* hexagonal Mg3Ni2PtIn3 in P-62m: r2SCAN shear modulus 38.0 GPa, Young's modulus 99.6 GPa, Poisson ratio 0.31, density 7.80 g/cm³, hydrostatic bulk modulus 85.0 GPa, universal anisotropy index 0.75
* monoclinic La6Bi5Se in C2/m: r2SCAN+rVV10 shear modulus 32.0 GPa, Young's modulus 80.6 GPa, Poisson ratio 0.26, density 7.74 g/cm³, hydrostatic bulk modulus 56.0 GPa, universal anisotropy index 1.6